Simulation summary

According to r²SCAN molecular dynamics, the recoil ejection of O from the surface of H-capped Si₀.₅Ge₀.₅(100)-(2×1) surface (one H per dimer atom) to which 3.3 O per nm² have been added (individual trajectory of oxygen recoiling perpendicularly outward from 1.36 Å below the slab's highest atom, initial kinetic energy 12.35 eV, 2 O–Si bonds to the surface, 0 K, 1.22 nm² cell) has a ΔE_pot(t = 58.73 fs) of 9.85 eV and a ΔE_pot(t = 80.17 fs) of 9.06 eV.
According to binary-encounter-Bethe (BEB) theory on Hartree-Fock orbitals with an ωB97M-V threshold, gaseous Cr(CO)4(NCMe) (name: (acetonitrile)tetracarbonylchromium) (remark: not checked against measurements; its ionization threshold is unsure) has a 50 eV total electron ionisation (EI) cross-section of 18.2 Å², a 70 eV total electron ionisation (EI) cross-section of 20.3 Å², a 100 eV total electron ionisation (EI) cross-section of 20.8 Å², a 200 eV total electron ionisation (EI) cross-section of 17.8 Å², a 500 eV total electron ionisation (EI) cross-section of 11.2 Å² and a 1000 eV total electron ionisation (EI) cross-section of 6.94 Å².
According to harmonic transition-state theory on RPBE//rev-vdW-DF2, the reaction HCOOH* → HCO* + OH* on Ir(111) precovered with 1.9 acac per nm² (1.61 nm² cell, acac: acetylacetonate) (remark: any barrier to entering the layer is left out) has a log₁₀ of the reaction probability per gas-surface collision at 300 °C, without blocking by the layer of -10.3.
At the G0W0@ωB97X-D3(BJ)//ωB97X-D3(BJ) level, gaseous PtF2 (name: platinum difluoride) (remark: not checked against measurements) shows an EB of occupied level 13 (numbered from the HOMO, degenerate levels grouped) of 37.2 eV.
At the binary-encounter-Bethe (BEB) theory on Hartree-Fock orbitals with an ωB97M-V threshold level, gaseous Sn(MeCp)2 (name: bis(methylcyclopentadienyl)tin) (remark: not checked against measurements) shows a Maxwellian electron-impact ionization rate coefficient at Te = 2 eV of 2e-15 m³/s, a Maxwellian electron-impact ionization rate coefficient at Te = 3 eV of 1.1e-14 m³/s, a Maxwellian electron-impact ionization rate coefficient at Te = 5 eV of 5.7e-14 m³/s and a Maxwellian electron-impact ionization rate coefficient at Te = 10 eV of 2.5e-13 m³/s.
At the r2SCAN level, Si(C) in CHf [#225] (remark: not checked against measurements) shows a Si impurity formation energy, referenced to bulk Si and diamond of 3.41 eV.
At the BEEF-vdW on rescaled rev-vdW-DF2 geometries level, atomic Cl on the Al/Ru-terminated RuAl(110) surface (1.3 Cl atoms/nm², most stable site) (remark: the same calculation in rev-vdW-DF2 missed its lab check on pure metals) shows an E_ads(Cl) with μ_Cl = E(HCl, g) − ½ E(H₂, g), negative if exothermic of -1.24 eV.
At the rev-vdW-DF2 level, N₂H₄* decomposition to NH₂NH* + H* over Rh(211) in the presence of coadsorbed ethylcyclopentadienyl (EtCp) at 1.7 nm⁻² (lateral cell area: 1.78 nm²) (remark: this method missed its lab check on clean surfaces' barriers; the clean surface's cell may differ in width) shows a ΔETS relative to the clean surface (gas-phase reference for both) of 0.26 eV.
At the DD-r²SCAN level, C on O's site next to interstitial H in HfZrO4 [Pc] (on the O site with 2 Hf + 2 Zr neighbours at a mean 2.19 Å, net spin 1 μB at charge 0 and 0 μB at charge -1, in a metastable form at charge 0) (remark: one charge is never the lowest (negative U); such values missed their lab check) shows a PL FWHM (0 K, electron capture, initial charge 0) of 0.52 eV.
At the DD-PBE0 on HSE06 geometries level, Cl(O)–Si(Al) in alpha-Al₂O₃ (charge -1, spin 1/2, about C1 symmetry, nucleus: O with 3 Al at 1.83 to 1.94 Å and 1 Si at 1.84 Å, 1.84 Å from the atom with the most spin) shows a ¹⁷O A_iso of -55.9 MHz, a ¹⁷O anisotropic hfi parameter (A∥ − a)/2 of -9.65 MHz, a ¹⁷O quadrupole coupling constant of -1.83 MHz and a local spin population from Voronoi analysis of 0.066 electrons.
At the PBE0-D3(BJ)//ωB97X-D3(BJ) level, the product complex of the gas-phase ligand exchange MoOCl4 + Al(N(CH3)2)3 → MoO(N(CH3)2)Cl3 + Al(N(CH3)2)2Cl (calculated as a singlet) (remark: not checked against measurements) shows an enthalpy relative to the separated reactants at 298 K of -97.9 kJ/mol.
According to r2SCAN, an O atom (bonded to 2 In and 1 Ga; 2.51 Å from the defect) at interstitial H (charge -1; as H on metal; nearest metals In at 1.8 Å, Ga at 2.3 Å, In at 2.9 Å, In at 2.9 Å and In at 3.7 Å) in amorphous multicomponent oxide with In, Ga and Zn cations in a mole ratio of 10:1:1 (remark: not checked against measurements; a learned potential made the glass; usually not the lowest form at this charge; without the cell's charged background, about 0.2 eV higher per unit of positive charge; with the core hole its sign may differ) has a ΔEB(O 1s, initial state) with respect to the pristine-film O average of -0.55 eV and an O 1s binding energy shift in the initial-state approximation, relative to the same atom without the defect of -0.23 eV.
According to r2SCAN, Al(Si)–F(O) in HfO₄Si [#141] (charge 0, Cs symmetry, atom: the defect's F, with 1 Al, 2 Hf and 2 O as neighbours) has an Einstein frequency along the stiffest axis (all other atoms fixed) of 575 1/cm, an Einstein wavenumber along the intermediate principal axis (all other atoms fixed) of 298 1/cm and a ν̃_E (softest axis, all other atoms fixed) of 201 1/cm.
At the PBEsol level, diffusion of Zr along the Rh(111)–α-quartz SiO₂(0001) coincidence boundary, SiO₂ being O-terminated (13:4 surface unit cells, twist angle 13.9°, in-plane strain in SiO₂ of -1.5% and -1.5%) (remark: the same calculation in r2SCAN missed its lab check; an idealized interface; metastable, as the host can rebuild around the defect) shows an Em(Zr_Rh–V_Rh) along [1̄01] of 2.33 eV, an Em(Zr_Rh–V_Rh) along [12̄1] of 2.33 eV, a zirconium interstitial or interstitialcy migration barrier in the [1̄01] direction of 1.96 eV and a zirconium interstitial or interstitialcy migration barrier in the [12̄1] direction of 1.96 eV.
At the r2SCAN level, Cu substituting for In near the a-HfO₂/a-In₃GaZn₂O₈ interface (site in the amorphous In₃GaZn₂O₈ film, 0.6 Å off interface 2, CN = 6 (O)) (remark: one site in one model; the glass itself may hold the carrier; not converged with the cell's size) shows a trap energy ET − EV for the 0/-1 transition, with respect to the a-In₃GaZn₂O₈ valence band of 0.89 eV.
At the PBEsol level, the band of the up-and-down vibration of H bonded to three Mo (mixed with the in-plane vibration of H bonded to three Mo; one mode per cell) at the reacting site after the step NH2* → NH* + H* (earlier: NH2 is adsorbed alone) on pristine Mo(110) slab (A_cell = 1.1 nm²) (remark: such values missed their lab check in r2SCAN+rVV10; the product may have lower forms) shows a harmonic wavenumber of 1204 1/cm.